DFT results

perovskite NaTaO3, (110) film at 0% biaxial strain, space group P-1, pseudocubic axes a ≤ b by PBEsol (remark: the same calculation in PBEsol on the r2SCAN+rVV10 structure missed its lab check) → optical permittivity along a 5.26, optical permittivity along b 5.27, optical permittivity along c 5.26